Simulation summary

[r2SCAN+rVV10] α-cristobalite SiO2(101) with 4.9 single silanols per nm², reaction O-Ta(NtBu)(NEtMe)2* + H2O → O-Ta(NtBu)(NEtMe)(OH)* + HNEtMe (co-reactant's ligand exchange; following O-H* + Ta(NtBu)(NEtMe)3 → O-Ta(NtBu)(NEtMe)2* + HNEtMe; the grafted Ta is bonded to one O of the surface), 1.63 nm² cell (remark: not checked against measurements; the reference surface relaxed to a lower form): binding energy of the reactant to the surface (negative if bound) = -0.74 eV, E(separated products) − E(separated reactants) = 0.22 eV, net energy change from isolated reactants to isolated products at the most favorable site examined = -0.52 eV, ΔE (separated reactants → adsorbed products, before desorption) = -0.79 eV, desorption energy E_des of the gaseous product = 1.01 eV